We ran GGA-PBE on Ti2TaPd3Ge3 (space group Amm2) and found that its ΔEf is -0.55 eV atom⁻¹.